- (110) monoclinic indium titanium oxide In<sub>2</sub>Ti<sub>2</sub>O<sub>7</sub> surface (C2/m, #12), 10.4 Å film: HSE06 mean nearest-neighbour (NN) spacing 1.869 Å, z<sub>max</sub> − z<sub>min</sub> of the slab's atomic positions 9.595 Å, shortest interatomic distance 1.788 Å
- (11-20) hexagonal scandium vanadium boride ScVB<sub>4</sub> surface (P6/mmm, #191), 4.5 Å film: r²SCAN mean nearest-neighbour (NN) spacing 1.942 Å, z<sub>max</sub> − z<sub>min</sub> of the slab's atomic positions 3.406 Å, shortest interatomic distance 1.696 Å